Mn3SSe2 (space group C2/m), (010)-plane biaxial strain: +4.5%, cell clamped out of plane by LAK -> magnetization M 0.0 Bohr magnetons per atom